First-principles data

DFT-LDA gives InGa4BN6 (Cm) (remark: doubtful: it includes the strain energy of another functional's geometry) a heat of formation of -0.55 eV per atom.
BLYP predicts that B2 MnPd (Pm$\bar{3}$m, cubic) (remark: not the ground state) has a net magnetic moment μ of 2.19 μB per atom.
DFT (PBEsol) gives Al8C4S3O (R3m) (+0.5% biaxial strain in the (0001) plane) a strain energy of 0.606 meV atom⁻¹ and an average of the two in-plane principal stresses (tension taken as positive) of 1.472 GPa.
DFT (PBEsol) gives SrMgFeH$_{6}$ (F$\bar{4}$3m, cubic) a heat of formation of -0.42 eV per atom.
PET-MAD-S 1.6 (machine-learned potential) gives NaLaAl2Ge2 (Pmm2) a G$_{VRH}$ of 33.71 GPa and a Hill-averaged Young's modulus of 83.72 GPa.
MACE-MPA-0+D3(BJ) (machine-learned potential) gives Mo$_{2}$Se$_{3}$Te (P3m1, trigonal) (-1.5% uniaxial strain along [11-20], other dimensions held) a strain energy of 2.266 meV atom⁻¹ and a longitudinal stress in uniaxial tension (+) or compression (−) of -2.337 GPa.
r2SCAN meta-GGA predicts that Ti$_{3}$NbSi$_{2}$Ge$_{2}$ (Pmmm, orthorhombic) has an a of 3.641 Å, a unit-cell parameter b of 4.561 Å, a unit-cell parameter c of 7.506 Å, a calculated density of 5.835 g cm⁻³, a mean nearest-neighbour distance of 2.607 Å and a min. Ti–1NN distance of 2.584 Å.
PET-OMat-S (machine-learned potential) gives Ga4PAs3 (I-42m) (-3% biaxial strain in the (001) plane) an average volume per atom of 22.2 A^3/atom.
r2SCAN meta-GGA gives GeSi$_{5}$N$_{8}$ (Pm, monoclinic) (-1% biaxial strain in the (010) plane) an a of 7.586 Å, a unit-cell parameter b of 2.946 Å, a unit-cell parameter c of 7.606 Å, a calculated density of 3.660 g cm⁻³, a mean nearest-neighbour distance of 1.726 Å and a min. Si–1NN distance of 1.702 Å.
MACE-MPA-0 (machine-learned potential) predicts that Be$_{2}$ZnCdO$_{4}$ (Pm, monoclinic) (-1.5% uniaxial strain along [100]) has a strain energy of 1.076 meV atom⁻¹ and a longitudinal stress in uniaxial tension (+) or compression (−) of -2.295 GPa.
PW91 gives TiMo$_{3}$ (Cmmm, orthorhombic) a calculated band-gap energy of 0.00 eV.
PET-OMat-S (machine-learned potential) predicts that Hg$_{2}$SSe (P3m1, trigonal) (-2.4% biaxial strain in the (0001) plane) has a strain energy of 8.404 meV atom⁻¹ and an average of the two in-plane principal stresses (tension taken as positive) of -1.936 GPa.